DFT results

formula; space group; case; method; remark; result
WSi2; I4/mmm; migration of the Pt interstitial; r²SCAN; -; "Q_Bader(Pt), lowest-energy state -3.07 e; Pt magnetic moment in the lowest-energy configuration 0.0 μB; defect relaxation volume in the ground state 27.9 Å³; shortest Pt-Si distance in the lowest-energy state 2.19 angstrom; shortest Pt-W distance in the lowest-energy state 2.67 angstrom"
the reaction AlH(CH3)2Br* + TiBr3* → Al(CH3)2Br* + TiHBr3* on Al-terminated Al3Ti(110); -; -; harmonic transition-state theory on r2SCAN+rVV10//rev-vdW-DF2; "the same calculation in rev-vdW-DF2 missed its lab check on barriers; an adsorbate has partly split; the path may rise further; only an estimate, as no saddle converged; further bonds break past the saddle"; log10 kb (s⁻¹ per site, unit coverages) at 300 °C 6.4
amorphous SiO2 with 4.1 OH per nm², carrying the product of O-H* + Mo(cht)(CO)3 → O-Mo(CO)3(cht·H)*; -; H2 adsorbed, in-plane cell area 1.45 nm², pressure of the gas 10 Pa; transition-state theory on optB88-vdW//r2SCAN+rVV10; "not checked against measurements; one patch of a glass that a learned potential made; the slab has a lower form"; log10 θeq of the intact molecule at 250 °C, neglecting reactions -7.3
adsorbed Co cluster of size n = 2 on Ta(110); -; lowest in energy among the flat-lying isomers; r2SCAN+rVV10; its magnetic state differs between methods; "shortest intracluster Co–Co distance 2.60 angstrom; minimum distance to surface Ta atoms 2.46 angstrom; Bader net charge on the supported cluster (positive = electron-deficient) -0.97 e; net Hirshfeld spin moment of the cluster 3.4 μB; adhesion energy relative to the free cluster frozen in its supported geometry (positive = bound) 7.65 eV"
HfZrO4; P21; Ga_Zr defect, ordered alloy; r²SCAN; this charge state isn't settled; "dNN(Ga–O) at q = -3 2.14 angstrom; Ga off-site displacement, q = -3 0.15 angstrom"
gaseous W(O)H; -; name: hydridooxotungsten; ωB97M-V//ωB97X-D3(BJ); -; "ΔE_relax (cation, neutral geometry → cation geometry) -0.48 eV; energy change on structural relaxation of the anion after vertical electron attachment -0.01 eV"
rutile TiO2/HfO2 (001) superlattice; -; cation planes per layer: 2/1, stress-free, SG P21/c, axes: ideal rutile with a ≤ b, single domain, const. strain, T = 0 K; GGA-PBEsol; "the same calculation in r2SCAN+rVV10 missed its lab check; the rutile cell can't hold a distortion that may lower it; functionals give different space groups; undoped rutile TiO2 comes out much too soft"; "effective dielectric permittivity across the layers for a field swing of ±1 MV/cm 96.4; ΔP⊥ at an out-of-plane field of 1 MV/cm 8.45 μC/cm²; Wst (1 MV/cm, E ⊥ layers) 4.18 J/cm³"
polar Pca2₁ Hf0.5Zr0.5O2 with cation-site La and anion-site F fractions of 6.25% and 3.12% respectively; -; zero external stress, one Hf15Zr15La2O62F2 SQS supercell, one domain, index 1 for the long axis and 3 for the polar axis, pointing along P relative to fluorite; r2SCAN+rVV10; -; "e33^clamped-ion 0.60 C/m²; internal-relaxation part of the piezoelectric stress coefficient e33 -2.15 C/m²; clamped-ion elastic modulus C33 425 GPa"
low-density amorphous structure of InGaZnO4 at 4.75 grams per cubic centimetre; -; "O vacancy (charge +1; the missing O was bonded to 2 In and 1 Ga; nearest metals Ga at 1.9 Å, In at 2.0 Å, In at 2.5 Å, Ga at 3.3 Å and In at 3.7 Å)"; LAK on r2SCAN geometries; "not checked against measurements; a learned potential made the glass; this form is never the stable one in HSE06"; "rms width of the whole ESR spectrum from In, Ga and H hyperfine coupling 243.0 mT; root-mean-square width of the entire electron spin resonance spectrum arising from indium, gallium and hydrogen hyperfine interactions (neglecting the nucleus that broadens it most) 19.7 mT; spin PR (fraction of the ~170-atom supercell) 0.053"
gas-phase reaction MoH2Cp2 + Si(OH)4 → MoH2(OSi(OH)3)Cp + CpH; -; "second reactant: a molecular model of a silanol, in a model with no Si-H; surface modeled: silica"; transition-state theory with Eckart tunneling on ωB97M-V//ωB97X-D3(BJ); "not checked against measurements; part of the path wasn't followed, so the barrier may be higher"; "log10(k∞/cm³ molecule⁻¹ s⁻¹) at 100 °C -37.7; log10(k∞/cm³ molecule⁻¹ s⁻¹) at 200 °C -33.1; log10(k∞/cm³ molecule⁻¹ s⁻¹) at 300 °C -30.1; log10(k∞/cm³ molecule⁻¹ s⁻¹) at 400 °C -27.9"
α-PbO2-type TiO2 with 2 Sn for Ti in 8 formula units; -; one quasi-random cell, stress-free; HSE06 on r2SCAN+rVV10 geometries; "the same calculation in r2SCAN+rVV10 missed its lab check; these methods wrongly put other TiO2 phases below rutile; the α-PbO2-type cell's phonons weren't tested"; E − E_rutile -18.8 meV per formula unit
Si (Fd-3m) doped with 0.463 at.% substitutional As (2.3×10²⁰ cm⁻³); -; neutral dopants on a regular lattice, r2SCAN cell of the dopant-free crystal, SOC off; TASK on r2SCAN geometries; not checked against measurements; "EF − EC (rigid-band approximation, undoped host at the same electron concentration) 0.123 eV; Fermi-level density of states N(EF) for the same number of electrons in rigid host bands 3e+21 per eV per cm³"
half-Heusler MgAuSn; -; DFT-r2SCAN optimised crystal structure; HSE06 + Boltzmann transport with a constant relaxation time; the same calculation in r2SCAN missed its lab check on Hall coefficients for a constant mean free path; ordinary Hall effect (OHE) coefficient at 295 K (weak field, negative for electrons) 2.57 ×10⁻¹⁰ m³/C
clean ruthenium (0001) surface; -; reaction Ta(NtBu)(NMe2)3 → Ta(NtBu)(NMe2)2* + NMe2* (Ta(NtBu)(NMe2)3 = (tert-butylimido)tris(dimethylamido)tantalum), in-plane cell area 1.01 nm²; rev-vdW-DF2//r2SCAN+rVV10; "r2SCAN+rVV10 missed its lab check on barriers; crowded by its periodic images"; "transition-state energy relative to the adsorbed state 0.37 eV; TS energy relative to separated reactants -2.91 eV"
Al2Lu; Fd-3m; Cl_Lu defect; r²SCAN; not checked against measurements; "defect formation energy relative to the lowest-energy Cl site at the Al-rich limit where a native defect becomes spontaneous 0.00 eV; defect formation energy relative to the lowest-energy Cl site at the Lu-rich limit where a native defect becomes spontaneous 1.67 eV; defect formation energy relative to the lowest-energy Cl site, with chemical potentials halfway between their extremes 0.00 eV"
clean molybdenum (110) surface; -; "tricarbonyl(cycloheptatriene)molybdenum adsorbed on a full inhibitor layer of (dimethylamino)trimethylsilane (bound by SiMe3(NMe2) → SiC5H14N* + ½ H2; 2.0 per nm²), in-plane cell area 1.54 nm²"; transition-state theory on r2SCAN+rVV10; "not checked against measurements; it binds more strongly between the inhibitors; with estimated vibrations"; log10 of the first-order rate constant for molecular desorption in s⁻¹ at 150 °C 12.2
Cl_i defect in amorphous In-Ga oxide, cation ratio In:Ga = 3:1; -; site where the -1 charge state is a chloride anion, Cl coordinated to three In atoms at 2.63, 2.72 and 2.84 Å, EF at the conduction band edge, with respect to 1/2 Cl2; HSE06 (relaxed in HSE06); "a learned potential made the glass; not checked against measurements; one site in one model"; formation energy of the defect in the -1 charge state 0.07 eV
rutile GeO2; -; F_O–V_O center, charge +1, atom: Ge with 4 O at 1.85 to 1.93 Å and 1 F at 2.09 Å, 1.7 Å from the defect; HSE06 ΔSCF on r2SCAN geometries; such values missed their lab check; Ge 2p core-level shift relative to the perfect crystal -0.12 eV
oxidative attack of HO2⁻ on the Si–Si bond of the Si(SiH3)2(OH)–SiH3 cluster model of Si in water; -; no further explicit waters, etchant at 1 mol/L, an alternative to the lowest path found, multistep oxidation; ωB97M-V/C-PCM//B3LYP-D4; "this method missed its lab check; rough, as a constrained structure stands in for a saddle; with so few waters the separated reactants lie too high, so the etchant seems too reactive"; maximum Gibbs energy rise from the reactants or any minimum to a later transition state at 25 °C 50.5 kJ/mol
intermediate in the aqueous cleavage of the Si-O bond of Si(CH3)(OH)2-OSiH3 (a cluster model of a low-k organosilicate) by NH2OH (by its O); -; "3 further explicit waters, etchant at 1 mol/L, associative path; at this point: adduct"; ωB97M-V/SMD//B3LYP-D4; -; "WBI of the Si–O bond to the leaving group 0.56; intrinsic atomic orbital partial charge on the central silicon atom 1.76 e; IAO charge on the leaving O -1.04 e"
the aqueous oxidation of the Ge-Si bond of GeH(GeH3)(SiH3)-SiH3 (a cluster model of SiGe) by H2O2; -; 3 further explicit waters, etchant at 1 mol/L, multistep oxidation; LC-ωPBE-D3(BJ)/SMD//B3LYP-D4; "this method missed its lab check; the change with temperature is unreliable; ωB97M-V's barriers for Ge and SiGe are far above those from measured etch rates"; log10 of the pseudo-first-order Eyring rate constant per bond in s⁻¹ at 80 °C and 1 mol/L etchant -12.8
the aqueous oxidation of the Si-H bond of Si(GeH3)(SiH3)(OH)-H (a cluster model of SiGe) by HO2⁻; -; 3 further explicit waters, etchant at 1 mol/L, multistep oxidation; ωB97M-V/SMD//B3LYP-D4; this method missed its lab check; "electronic complexation energy (reactant complex minus separated reactants) -69.8 kJ/mol; Eel(TS1, Si-O formation) − Eel(separated reactants) -48.0 kJ/mol; Eel(adduct intermediate) − Eel(separated reactants) -70.4 kJ/mol; electronic energy of the second transition state relative to the separated reactants (H-O forms, Si-H breaks, O-O breaks and H transfer) -8.7 kJ/mol; electronic energy of the product complex relative to the isolated reactants -508.1 kJ/mol"
(10-11) twin boundary in WC-type WC; -; -; PBEsol + Landauer transport; the same calculation in r2SCAN missed its lab check on pure metals' clean boundaries; "resistance-area product 3.44 fΩ m²; ⟨R⟩, average electron reflection probability 51.1 %; area-normalised Landauer conductance, G/A 0.1485 ×10¹⁵ S/m²"
a-In–Ga–Zn–O with cation ratio In:Ga:Zn = 1:2:1; -; "O atom (bonded to 2 In and 1 Ga; to 2 In and 2 Ga without the defect; 2.52 Å from the defect) at interstitial H (charge -1; as a hydroxyl; nearest metals Ga at 2.4 Å, In at 2.5 Å, Ga at 2.8 Å, Ga at 2.9 Å and In at 3.0 Å)"; r²SCAN; "not checked against measurements; a learned potential made the glass; it may ionize in a larger cell; metals trap two of the electrons, and in HSE06 such forms are almost never as stable as charge +1; includes a lasting rearrangement of the glass; without the cell's charged background, about 0.2 eV higher per unit of positive charge; with the core hole its sign may differ"; "initial-state O 1s core-level shift (CLS) from the mean O binding energy in the defect-free film -0.66 eV; initial-state oxygen 1s core-electron binding energy minus that of the same atom without the defect -0.53 eV"